1. AlN, substitutional Hg on the Al site, charge 0, spin 1/2, about C3v symmetry, nucleus: N with 4 Al at 1.91 to 1.92 Å, 5.25 Å from the atom with the most spin: PBEsol on HSE06 geometries ¹⁴N isotropic hyperfine coupling constant 4.55 MHz, nitrogen-14 anisotropic hyperfine parameter (A∥ − a)/2 1.64 MHz, ¹⁴N NQCC 0.25 MHz, net spin within the atom's Voronoi cell 0.033 electrons
2. GaN, substitutional Re on the Ga site, charge +3, spin 1/2, about Cs symmetry, nucleus: N with 1 Re at 1.87 Å and 3 Ga at 2.05 to 2.11 Å, 1.87 Å from the atom with the most spin, mean of 2 alike: DD-PBE0 on HSE06 geometries ¹⁴N isotropic hyperfine coupling constant -1.42 MHz, nitrogen-14 anisotropic hyperfine parameter (A∥ − a)/2 3.17 MHz, ¹⁴N NQCC -0.69 MHz, net spin within the atom's Voronoi cell 0.050 electrons
3. c-BN, antisite B on the N sublattice, charge +3, spin 1/2, about C1 symmetry, nucleus: N with 4 B at 1.55 to 1.58 Å, 2.02 Å from the atom with the most spin: DD-PBE0 on HSE06 geometries (remark: this charge is never the stable one) ¹⁴N isotropic hyperfine coupling constant 30.0 MHz, nitrogen-14 anisotropic hyperfine parameter (A∥ − a)/2 6.54 MHz, ¹⁴N NQCC 0.80 MHz, net spin within the atom's Voronoi cell 0.108 electrons